C₆H₄INO in P2₁, monoclinic / rVV10 / density 2.391 g/cm³ / mean distance to the nearest neighbour 1.240 Å / lattice constant a 7.812 Å / lattice constant b 3.991 Å / lattice constant c 11.05 Å / β of the conventional cell 110.0 °
InNiY in C2/m, monoclinic / DFT-r2SCAN / density 7.014 g/cm³ / mean distance to the nearest neighbour 2.630 Å / lattice constant a 11.71 Å / lattice constant b 4.297 Å / lattice constant c 5.024 Å / β of the conventional cell 100.6 °